Computed values

Hf at the Σ5 (310)[001] symmetric tilt grain boundary in fcc Cu, one solute atom per 0.81 nm² by r²SCAN (remark: this method missed its lab check) -> energy change on moving the solute from a substitutional site in bulk Cu to the most stable segregation site -1.52 eV